DFT results

We ran rev-vdW-DF2 on the band of the bend of SiH bonded to three Si (4 modes per cell) at the reacting site before the step BH3(g) + H* → BH2* + H2(g) (at a surface Si atom) on Si(001)(2×1)-H (2.4 nm² surface cell) and found that its harmonic wavenumber (intensity-weighted mean) is 599 cm-1.
When the band of the bend of OH bonded to Si (mixed with the motion of the slab's own bonds; Si-O stretch of OH bonded to Si; one mode per cell) on amorphous SiO2 with 2.1 OSiMe3 and 2.1 OH per nm² (1.5 nm² cell) is calculated with rev-vdW-DF2 (remark: such values missed their lab check in r2SCAN+rVV10; one small patch, and a learned potential made the glass), the harmonic wavenumber is 967 cm-1.
When gaseous SnH3⁺ (singlet, cation of: tin trihydride) is calculated with ωB97X-D3(BJ), the harmonic wavenumber (mode 1 of 6 in ascending order) is 689 cm-1, the harmonic wavenumber (mode 2 of 6 in ascending order) is 698 cm-1, the harmonic wavenumber (mode 3 of 6 in ascending order) is 698 cm-1, the harmonic wavenumber (mode 4 of 6 in ascending order) is 2067 cm-1, the harmonic wavenumber (mode 5 of 6 in ascending order) is 2103 cm-1 and the harmonic wavenumber (mode 6 of 6 in ascending order) is 2103 cm-1.
When the band of the Si-N stretch of NH2 bonded to Si (mixed with the motion of the slab's own bonds; one mode per cell) at the reacting site after the step N-H* + Hf(NMe2)4 → N-Hf(NMe2)3* + HNMe2 on β-Si3N4(0001) with NH2 and NH coverages of 6.0 and 6.0 nm⁻² (1.5 nm² surface cell) is calculated with PBEsol (remark: such values missed their lab check in r2SCAN+rVV10; the product may have lower forms), the harmonic wavenumber is 847 cm-1.
When N on Ge's site in diamond-cubic Ge in Fd-3m (at the measured lattice, charge +1, Td symmetry, local vibrational mode: the only one, 3-fold degenerate) is calculated with r2SCAN, the harmonic wavenumber is 387 cm-1, the harmonic wavenumber (64-site cell, one k-point) is 396 cm-1 and the harmonic wavenumber (¹⁵N in place of ¹⁴N at the defect's N) is 375 cm-1.
We ran rev-vdW-DF2 on the band of the O-H stretch of hydrogen-bonded OH bonded to two Al and Mo (the higher in wavenumber of 2 such; one mode per cell) at the reacting site after the step O-H* + MoOCl4 → O-MoOCl3* + HCl on hydroxylated α-Al2O3(0001), with 15.3 bridging OH per nm² (1.4 nm² cell) (remark: such values missed their lab check in r2SCAN+rVV10; the product may have lower forms) and found that its harmonic wavenumber is 3389 cm-1.
When a substitutional Si impurity at the As site in zincblende AsGa (charge -1, Td symmetry, local vibrational mode: the only one, 3-fold degenerate) is calculated with HSE06 at r2SCAN's lattice, the harmonic wavenumber (64-site cell, one k-point) is 402 cm-1.
When the O interstitial next to antisite Si on the C sublattice in 4H-CSi (4H polytype, charge +2, C1 symmetry, local vibrational mode: the 2nd highest of 5, mostly of atoms other than the defect's O and Si, in a phonon gap) is calculated with RPBE at r2SCAN's lattice (remark: its lab check passed, but had no case like this), the harmonic wavenumber is 696 cm-1.
We ran RPBE at r2SCAN's lattice on a C interstitial next to a C interstitial in diamond (C) (charge +1, C2h symmetry, local vibrational mode: the 3rd highest of 5 found about its light atoms, shared by the defect's C and C) (remark: the defect has a further local mode, which wasn't calculated) and found that its harmonic wavenumber is 1745 cm-1.
We ran RPBE at r2SCAN's lattice on a substitutional Si impurity at the Hf site next to a substitutional C impurity at the O site in monoclinic HfO2 (charge +4, at a 3-fold site of O, C1 symmetry, local vibrational mode: the 2nd highest of 3, mainly a stretch of O-C) (remark: its lab check passed, but had no case like this) and found that its harmonic wavenumber is 1324 cm-1.
When gaseous MoS3⁺ (doublet, rearranged, cation of: molybdenum trisulfide) is calculated with ωB97X-D3(BJ), the harmonic wavenumber (mode 1 of 6 in ascending order) is 130 cm-1, the harmonic wavenumber (mode 2 of 6 in ascending order) is 137 cm-1, the harmonic wavenumber (mode 3 of 6 in ascending order) is 261 cm-1, the harmonic wavenumber (mode 4 of 6 in ascending order) is 382 cm-1, the harmonic wavenumber (mode 5 of 6 in ascending order) is 619 cm-1 and the harmonic wavenumber (mode 6 of 6 in ascending order) is 633 cm-1.
We ran r2SCAN on Al on In's site next to C on O's site in bixbyite In2O3 in Ia-3 (charge +2, C1 symmetry, local vibrational mode: the 5th highest of 7, mainly a stretch of O-Al) (remark: its lab check passed, but had no case like this; the structure may be metastable in r2SCAN) and found that its harmonic wavenumber is 730 cm-1 and its harmonic wavenumber (¹⁸O in place of ¹⁶O at an O 1.77 Å from the defect's Al) is 701 cm-1.